First-principles data

Calculations on NaPbIn2Br6 (R3) with HSE06 yield a computed bandgap of 0.54 eV.
Calculations on Ca2Cu3Ga5 (P-4m2) with r2SCAN yield a mean atomic volume of 18.2 Å³/atom.